We ran r2SCAN on 8H-SiC [P63mc] (+0.5% biaxial strain in the (0001) plane) and found that its lowest optical phonon at the zone centre (negative if imaginary) is 115.2 cm⁻¹, its mean lattice thermal conductivity at 300 K is 329.1 W/(m K), its lattice thermal conductivity across the c axis at 300 K is 369.4 W/(m K), its lattice thermal conductivity along the c axis at 300 K is 248.5 W/(m K) and its mean lattice thermal conductivity at 300 K with a single isotope of each element is 369.9 W/(m K). As measured, unstrained SiC (6H, P63mc) has a thermal conductivity of 4.9 W/(cm K) (298 K), a thermal conductivity of 490 W/(m K) (single crystal, in the basal plane, 300 K, high purity) and a thermal conductivity of 273 W/(m K) (single crystal, along c, 300 K, semi-insulating).